Ba3MgO4 in Pm-3m by DFT-LDA (remark: doubtful: the cell and its end members may not have kept one structure) => mixing enthalpy with respect to Fm-3m MgO and Fm-3m BaO 382.8 meV atom⁻¹